{"formula": "gas-phase dissociative ionization e⁻ + Ir(allyl)(CO)3 → Ir(allyl)(CO)2 + CO⁺ + 2 e⁻", "xc": "PBE0-D3(BJ)//ωB97X-D3(BJ)", "remark": "not checked against measurements", "thermochemical threshold energy at 0 K [eV]": 14.94}
{"formula": "otherwise Cl-covered Si(001)-2×1", "case": "reaction Si4H10(g) → Si2H5* + Si2H5* (dissociative adsorption) at the two atoms of one dimer (bare Si and bare Si), 2.36 nm² cell", "xc": "transition-state theory on HSE06-D3(BJ)//r²SCAN+rVV10 with a ωB97M-V cluster correction", "remark": "r2SCAN+rVV10 missed its lab check on barriers; a lower path may exist", "log10 of the rate constant of crossing the barrier in s⁻¹ (from the adsorbed state, 800 °C)": 8.5, "log10 of the rate constant of crossing the barrier in s⁻¹ (from the adsorbed state, 1000 °C)": 9.1}